DFT results

| Crystal | Space group | System | Method | Remark | Result |
|---|---|---|---|---|---|
| double perovskite Sr₂DyNbO₆ | - | neutral missing Dy atom (VDy), in the dysprosium-rich limit | r²SCAN | - | formation enthalpy 12.72 eV |
| MgZn₄Se₅ | P3m1, no. 156 | (101̄0) slab, outermost layer Zn₅Se₅, subsurface Mg₂Zn₃Se₅, from the bulk band edges | r²SCAN | - | electron affinity χ 4.17 eV |
| ScₓY₁₋ₓN (x = 0.246) | Fm3̄m, no. 225 | random substitutional alloy | HSE | - | computed energy gap including spin-orbit interaction 1.06 eV; computed minimum direct band gap 1.62 eV; computed bowing constant of the band gap -0.13 eV |
| YPd₂Ge₂ | I4/mmm, no. 139 | (101) slab, outermost layer Pd, subsurface Ge | r²SCAN | - | work function Φ 4.81 eV |
| Bi₃In₅S₁₂ | C2/m, no. 12 | missing Bi atom (VBi), Wyckoff 4i, x = 0.45, y = 0, z = 0.29, growth conditions giving the defect its lowest formation energy | r2SCAN with HSE06 band edges | further charges may be stable | E_form (E_F at midgap) 1.01 eV |
| Ba3CaSi2 | Ibam | (110) surface, ending in half a plane of Ba over Ba | r²SCAN | - | Δz of surface Ba (positive away from the slab center) -0.12 Å |
| BaCaMgF₆ | P3̄1c, no. 163 | (101̄0) slab, outermost layer Mg (out of CaMg), subsurface 2 F, 2 F, Ca (out of CaMg) and 2 F | r²SCAN | - | computed E_gap at the surface 6.82 eV |
| La₂Zn₁₇ | R3̄m, no. 166 | (112̄0) slab, outermost layer half a layer of Zn, subsurface Zn and, on the other side, outermost layer half a layer of Zn, subsurface La₂Zn₅ | r²SCAN | - | average surface energy 1.21 J/m²; mean tensile surface stress τ (in-plane average) 1.0 N/m |